Calculated properties

Q: What does DD-PBE0 on HSE06 geometries give for a substitutional Nb impurity at the Zr site next to a substitutional Sr impurity at the Zr site in monoclinic zirconia (charge 0, spin 1/2, about C1 symmetry, nucleus: Zr with 7 O at 2.04 to 2.32 Å, 3.91 Å from the atom with the most spin) (remark: this charge is never the stable one; the sign means little, as η is near 1)?
A: The quadrupole interaction constant eQV_zz/h for zirconium-91 is 24.3 MHz.